Relaxed structures from a DFT study of an ordered monolayer of the sulfonic acid C6H6O3S (R-SO3H → RSO3* + ½ H2, R = phenyl) on bare NiAl(110)

They can include metastable forms, forms that only their symmetry keeps from distorting, and reference structures, such as a clean host or a free molecule. Many lattices were held, and may come from another functional. Learned potentials proposed many of the starting structures, and made any amorphous part.

A slab (16 Al, 12 C, 10 H, 16 Ni, 6 O and 2 S atoms), relaxed in rev-vdW-DF2 with the first 16 atoms held:
62
Lattice="5.7149 0 0 0 8.0821 0 0 0 30" pbc="T T F"
Al 1.429 0 1
Al 4.286 0 1
Ni 0 2.021 1
Ni 2.857 2.021 1
Al 1.429 4.041 1
Al 4.286 4.041 1
Ni 0 6.062 1
Ni 2.857 6.062 1
Ni 0 0 3.021
Ni 2.857 0 3.021
Al 1.429 2.021 3.021
Al 4.286 2.021 3.021
Ni 0 4.041 3.021
Ni 2.857 4.041 3.021
Al 1.429 6.062 3.021
Al 4.286 6.062 3.021
Al 1.433 4.042 4.982
Al 4.283 4.04 4.996
Ni 0.001 6.078 5.014
Ni 2.858 2.003 5.085
Ni 5.714 2.011 5.081
Ni 2.855 6.069 5.138
Al 1.452 8.079 5.066
Al 4.262 8.08 5.062
Ni 0.02 4.04 6.836
Ni 2.841 4.034 6.857
Ni 5.711 8.08 6.907
Ni 2.863 0.007 7.053
Al 4.35 5.994 7.239
Al 1.428 2.057 7.271
Al 4.283 2.083 7.297
Al 1.376 6.005 7.297
O 1.232 2.172 9.199
O 4.132 5.941 9.2
O 2.888 8.073 9.228
O 4.5 2.301 9.262
O 1.681 5.946 9.334
S 2.931 6.686 9.697
S 0.003 1.743 9.938
O 5.631 0.323 10.196
H 1.995 3.552 10.997
H 5.039 5.771 11.436
C 0.158 2.54 11.511
C 3.095 6.72 11.458
H 1.19 7.713 11.7
C 1.277 3.328 11.789
C 4.266 6.24 12.05
H 4.066 1.595 12.246
C 2.089 7.347 12.2
C 4.928 2.222 12.493
C 1.462 3.789 13.096
H 2.339 4.396 13.333
C 4.428 6.407 13.427
C 2.272 7.508 13.574
C 5.122 2.697 13.788
H 5.34 6.044 13.902
C 0.536 3.466 14.092
C 3.44 7.042 14.186
H 1.498 8.01 14.162
H 4.392 2.457 14.566
H 0.693 3.82 15.114
H 3.585 7.177 15.261

A slab (16 Al, 12 C, 10 H, 16 Ni, 6 O and 2 S atoms), relaxed in rev-vdW-DF2 with the first 16 atoms held:
62
Lattice="-8.5724 4.0411 0 -2.8575 -4.0411 0 0 0 30" pbc="T T F"
Ni -5.715 -2.02 1
Ni -2.857 -2.02 1
Al -10.001 0 1
Al -7.144 0 1
Al -4.286 0 1
Al -1.429 0 1
Ni -8.572 2.021 1
Ni -5.715 2.021 1
Al -4.286 -2.021 3.021
Al -1.429 -2.021 3.021
Ni -8.572 0 3.021
Ni -5.715 0 3.021
Ni -2.857 0 3.021
Ni 0 0 3.021
Al -7.144 2.021 3.021
Al -4.286 2.021 3.021
Al -9.997 -0.003 4.997
Al -7.152 -0.005 4.991
Al -1.44 0.01 5.048
Ni -5.729 2.01 5.01
Ni -5.731 -2.023 5.147
Ni -2.831 -2.011 5.093
Al -4.268 -0.003 5.059
Ni -8.564 2.02 5.087
Ni -11.377 -0.019 6.887
Ni -8.576 -0.013 6.874
Ni -5.787 0.021 6.878
Ni -2.83 -0.014 7.02
Al -4.251 -2.004 7.202
Al -9.962 1.969 7.317
Al -4.377 2.052 7.26
Al -7.123 2.011 7.399
O -4.525 -1.938 9.147
O -2.828 -0.052 9.179
O -9.747 1.882 9.235
O -6.975 -2.017 9.291
O -7.31 1.955 9.38
S -2.839 1.332 9.647
S -8.591 2.391 10.043
O -8.64 3.795 10.361
H -8.427 -0.456 10.624
C -5.569 -2.707 11.402
H -3.519 -2.022 11.395
C -8.6 0.09 11.556
H -4.732 0.599 11.627
C -8.7 1.483 11.559
C -4.364 -2.343 12.008
C -3.809 0.886 12.14
C -8.94 2.204 12.729
H -9.014 3.291 12.685
C -8.755 -0.582 12.767
H -5.863 2.37 12.784
C -4.27 -2.43 13.398
C -3.7 0.816 13.528
H -3.332 -2.156 13.885
C -9.068 1.516 13.937
C -8.979 0.123 13.954
H -4.551 0.472 14.119
C -2.504 1.177 14.155
H -9.095 -0.423 14.894
H -9.241 2.072 14.862
H -2.423 1.118 15.243

A slab (16 Al, 12 C, 10 H, 16 Ni, 6 O and 2 S atoms), relaxed in rev-vdW-DF2 with the first 16 atoms held:
62
Lattice="2.8575 8.0821 0 -5.7149 0 0 0 0 30" pbc="T T F"
Al -4.286 0 1
Al -1.429 0 1
Ni -2.857 2.021 1
Ni 0 2.021 1
Al -1.429 4.041 1
Al 1.429 4.041 1
Ni -2.858 6.062 1
Ni 0 6.062 1
Ni -2.857 0 3.021
Ni 0 0 3.021
Al -4.286 2.021 3.021
Al -1.429 2.021 3.021
Ni -2.857 4.041 3.021
Ni 0 4.041 3.021
Al -1.429 6.062 3.021
Al 1.429 6.062 3.021
Al -4.288 0 4.979
Al -1.427 -0.001 4.988
Ni -2.86 2.029 5.012
Ni 0.003 2.036 5.144
Al -1.406 4.037 5.065
Al 1.407 4.038 5.064
Ni -2.855 6.048 5.088
Ni -0.001 6.047 5.083
Ni -5.702 0.015 6.839
Ni -0.013 8.064 6.842
Ni -2.859 4.037 6.914
Ni 0.004 4.038 7.051
Al -1.496 1.948 7.251
Al -4.223 1.954 7.3
Al -1.417 6.115 7.287
Al 1.421 6.116 7.259
O -1.257 1.888 9.22
O -0.023 4.022 9.211
O 1.627 6.248 9.196
O -4.524 1.898 9.345
O -1.641 6.301 9.252
S -0.056 2.64 9.702
S -2.868 5.72 9.887
O -2.824 4.28 10.018
H 0.78 7.216 11.232
H -2.223 1.927 11.434
C -0.218 2.72 11.461
C -2.97 6.376 11.526
H -3.97 3.59 11.701
H -1.031 5.564 12.048
C 1.576 7.006 11.951
C -1.427 2.35 12.05
C 0.823 3.29 12.202
C -1.924 6.082 12.407
C 1.455 7.343 13.301
C -1.588 2.552 13.422
C 0.639 3.492 13.57
C -2.056 6.441 13.747
H 0.542 7.828 13.651
H -2.528 2.266 13.898
C -0.564 3.122 14.18
H -4.28 3.96 14.154
C 2.49 7.066 14.195
H -1.249 6.213 14.447
H 2.388 7.338 15.249
H -0.705 3.284 15.251

A slab (20 Al, 12 C, 10 H, 20 Ni, 6 O and 2 S atoms), relaxed in rev-vdW-DF2 with the first 20 atoms held:
70
Lattice="-8.5724 8.0821 0 -2.8575 -4.0411 0 0 0 30" pbc="T T F"
Ni -2.857 -2.02 1
Al -4.286 0 1
Al -1.429 0 1
Ni -8.572 2.021 1
Ni -5.715 2.021 1
Ni -2.858 2.021 1
Al -10.001 4.041 1
Al -7.144 4.041 1
Al -4.286 4.041 1
Ni -8.572 6.062 1
Al -4.286 -2.021 3.021
Al -1.429 -2.021 3.021
Ni -5.715 0 3.021
Ni -2.857 0 3.021
Ni 0 0 3.021
Al -7.144 2.021 3.021
Al -4.286 2.021 3.021
Ni -8.572 4.041 3.021
Ni -5.715 4.041 3.021
Al -7.144 6.062 3.021
Ni -2.851 -2.015 5.024
Al -1.42 0.005 5.018
Ni -8.59 2.023 5.031
Ni -5.701 2.014 5.03
Al -7.14 4.041 5.024
Al -4.297 4.042 5.005
Al -4.286 -0.012 5.065
Ni -2.855 2.01 5.143
Al -10.003 4.052 5.051
Ni -8.577 6.072 5.142
Ni -2.884 -3.987 6.933
Ni -5.795 -0.021 6.904
Ni -2.793 -0.031 6.923
Ni -5.7 4.042 6.923
Ni -8.545 4.068 6.914
Al -7.147 2.039 7.155
Al -4.347 1.965 7.322
Al -7.09 6.103 7.341
Al -4.287 -1.987 7.455
Al -9.992 6.067 7.472
O -4.264 1.789 9.214
O -7.16 6.08 9.239
O -4.706 -1.841 9.342
O -9.6 6.047 9.372
H -4.87 4.14 9.713
H -3.11 -3.55 10.077
S -8.332 5.763 10.142
S -3.092 1.9 10.158
C -7.17 0.266 10.638
O -8.255 4.451 10.724
O -2.933 0.764 11.023
H -8.026 2.211 10.994
C -2.808 -3.819 11.09
C -6.272 -0.691 11.113
C -7.347 1.443 11.366
C -8.255 6.978 11.415
H -2.827 -1.792 11.81
C -2.659 -2.841 12.071
C -5.58 -0.52 12.315
C -6.637 1.644 12.552
H -4.903 -1.297 12.674
C -7.849 6.593 12.695
H -7.644 5.542 12.908
C -5.768 0.66 13.033
H -6.766 2.579 13.104
C -2.265 -3.206 13.36
C -10.579 3.538 13.673
H -5.219 0.817 13.964
H -2.145 -2.436 14.127
H -10.267 3.259 14.682

A slab (20 Al, 12 C, 10 H, 20 Ni, 6 O and 2 S atoms), relaxed in rev-vdW-DF2 with the first 20 atoms held:
70
Lattice="2.8575 8.0821 0 -5.7149 4.0411 0 0 0 30" pbc="T T F"
Ni -2.857 2.021 1
Ni 0 2.021 1
Al -4.286 4.041 1
Al -1.429 4.041 1
Al 1.429 4.041 1
Ni -2.857 6.062 1
Ni 0 6.062 1
Al -1.429 8.082 1
Al 1.429 8.082 1
Ni -2.858 10.103 1
Ni 0 0 3.021
Al -1.429 2.021 3.021
Ni -2.857 4.041 3.021
Ni 0 4.041 3.021
Al -4.286 6.062 3.021
Al -1.429 6.062 3.021
Al 1.429 6.062 3.021
Ni -2.857 8.082 3.021
Ni 0 8.082 3.021
Al -1.429 10.103 3.021
Ni 0.007 2.015 5.023
Al -4.283 4.037 5.034
Al -1.429 4.035 5.017
Al 1.422 4.037 5.032
Al -1.427 8.084 5.022
Al 1.429 8.081 5.029
Ni -0.005 10.101 5.002
Ni -2.86 6.056 5.114
Ni -0.004 6.061 5.088
Ni -2.854 10.106 5.112
Ni -5.7 4.042 6.917
Ni -2.854 4.017 6.909
Ni -0.018 4.008 6.924
Ni -2.85 8.085 6.894
Ni -0.013 8.099 6.913
Al -1.439 2.008 7.175
Al 1.398 6.033 7.307
Al -1.415 6.059 7.325
Al -4.303 6.056 7.421
Al -1.391 10.095 7.481
O 1.522 6.057 9.21
O -1.523 6.207 9.23
O -3.953 5.907 9.319
O -1.753 10.241 9.421
H -1.158 3.774 9.793
O 2.552 8.158 9.99
S -3.063 10.759 9.962
S -2.724 6.194 10.138
C -1.566 3.788 10.808
O -2.859 7.37 10.951
C -2.408 4.823 11.22
H -0.568 1.975 11.4
H 0.332 6.411 11.535
C -3.237 10.166 11.612
C -1.221 2.79 11.722
H -1.133 9.783 11.885
C 1.188 6.118 12.149
C -2.12 9.789 12.35
C -2.917 4.883 12.522
H -3.553 5.72 12.821
C -1.711 2.845 13.029
C -2.562 3.882 13.426
C 1.02 5.703 13.468
H -1.428 2.068 13.745
C -2.304 9.387 13.673
H 0.015 5.669 13.895
C -3.585 9.361 14.229
H -1.44 9.077 14.266
H -2.952 3.915 14.445
H -3.722 9.036 15.263

A slab (20 Al, 12 C, 10 H, 20 Ni, 6 O and 2 S atoms), relaxed in rev-vdW-DF2 with the first 20 atoms held:
70
Lattice="2.8575 8.0821 0 -5.7149 4.0411 0 0 0 30" pbc="T T F"
Ni -2.857 2.021 1
Ni 0 2.021 1
Al -4.286 4.041 1
Al -1.429 4.041 1
Al 1.429 4.041 1
Ni -2.857 6.062 1
Ni 0 6.062 1
Al -1.429 8.082 1
Al 1.429 8.082 1
Ni -2.858 10.103 1
Ni 0 0 3.021
Al -1.429 2.021 3.021
Ni -2.857 4.041 3.021
Ni 0 4.041 3.021
Al -4.286 6.062 3.021
Al -1.429 6.062 3.021
Al 1.429 6.062 3.021
Ni -2.857 8.082 3.021
Ni 0 8.082 3.021
Al -1.429 10.103 3.021
Ni 0.008 2.025 5
Al -1.449 4.048 5.046
Al 1.422 4.045 5.002
Ni 0.003 6.067 5.046
Al -1.421 8.087 5.032
Al 1.434 8.088 4.996
Ni -2.868 2.037 5.07
Al -4.273 4.047 5.068
Ni -2.861 6.055 5.15
Ni -2.863 10.108 5.102
Ni 0.015 4.068 6.897
Ni -2.898 8.082 6.878
Ni 0.062 8.102 6.911
Ni 2.821 8.069 6.907
Ni -2.849 4.039 7.023
Al -1.389 2.012 7.144
Al -4.372 6.105 7.327
Al -1.359 6.147 7.283
Al -1.425 10.051 7.311
Al 1.404 6.053 7.414
O -2.733 3.94 9.188
O -1.651 9.951 9.234
O -4.045 6.034 9.304
O -1.591 6.106 9.289
O 1.616 5.933 9.37
S -2.796 5.315 9.7
S -2.827 10.407 10.047
O -2.825 11.801 10.413
H -0.83 8.524 11.008
H -0.766 4.399 11.432
C -2.787 5.178 11.455
C -2.701 9.464 11.541
H -4.818 5.867 11.679
C -1.586 8.663 11.785
C -1.647 4.618 12.042
C -3.941 5.461 12.184
H 1.167 6.263 12.282
C -3.693 9.662 12.507
C -1.463 8.058 13.04
H -0.596 7.43 13.253
C -1.675 4.331 13.405
C -3.95 5.163 13.548
C -3.558 9.046 13.749
H -0.798 3.884 13.879
C -2.439 8.25 14.017
H -4.851 5.358 14.135
C -2.827 4.595 14.155
H 1.393 5.155 14.516
H -2.333 7.775 14.995
H -2.85 4.351 15.219
